## K2S2O5 (No. 11), (010) surface, thickness t = 9.2 Å
vdW-DF2 results
calculated direct band gap: 3.116 eV

## PbSn2S3 (No. 164), (11-20) surface, thickness t = 8.2 Å
r2SCAN+rVV10 results
calculated direct band gap: 1.177 eV

## GaAlSe3 (No. 161)
HSE results
calculated direct band gap: 1.184 eV

## LaBiO2Se (No. 11), (110) surface, thickness t = 10.3 Å
HSE results
calculated direct band gap: 2.888 eV